cleavage of fluorine from surface-bound SiF$_{2}$N(CH$_{3}$)$_{2}$, with SiFN(CH$_{3}$)$_{2}$ and F both staying adsorbed, on CoSi$_{2}$(111) terminated by silicon by optB88-vdW//rev-vdW-DF2 (remark: the same calculation in rev-vdW-DF2 missed its lab check) -> transition-state energy relative to the adsorbed reactant 0.94 eV